At the GGA-PBEsol level, AlLi3H6 (space group R-3, no. 148) (+1% uniaxial strain along [0001]) shows a ⟨ε⊥⟩ of -0.242 %.

At the GGA-PBE level, Sn2PbSrO6 (space group I-42m, no. 121) (-0.5% uniaxial strain along [110]) shows a ⟨ε⊥⟩ of 0.130 %.

According to GGA-PBEsol, Sb2B3N5 (space group R3m, no. 160) (+2% uniaxial strain along [0001]) has a ⟨ε⊥⟩ of -0.044 %.

At the GGA-PBEsol level, LuScO3 (space group P3m1, no. 156) (-2% uniaxial strain along [1-100]) shows a ⟨ε⊥⟩ of 1.122 %.

According to GGA-PBE, ZnMg2O3 (space group P-3m1, no. 164) (+1% uniaxial strain along [0001]) has a ⟨ε⊥⟩ of -0.192 %.

According to GGA-PBE, Al2Nb8C3N3 (space group P-3m1, no. 164) (+0.75% uniaxial strain along [0001]) has a ⟨ε⊥⟩ of -0.195 %.

At the r2SCAN+rVV10 level, h-BN (space group P63/mmc) (+3% uniaxial strain along [0001]) shows a ⟨ε⊥⟩ of 0.009 %.

At the GGA-PBEsol level, CuGaSSe (space group P3m1) (+1.5% uniaxial strain along [0001]) shows a ⟨ε⊥⟩ of -0.460 %.

According to GGA-PBEsol, NbTaLi2O6 (space group R3, no. 146) (+1.2% uniaxial strain along [11-20]) has a ⟨ε⊥⟩ of -0.243 %.

According to GGA-PBEsol, Mg2CdZn3O6 (space group R3) (-1.2% uniaxial strain along [0001]) has a ⟨ε⊥⟩ of 0.401 %.

At the GGA-PBE level, AlAg2Co2As (space group P3m1, no. 156) (+3% uniaxial strain along [0001]) shows a ⟨ε⊥⟩ of -0.737 %.

At the GGA-PBE level, TiZrBa2O6 (space group P4/mmm, no. 123) (-1.2% uniaxial strain along [110]) shows a ⟨ε⊥⟩ of 0.288 %.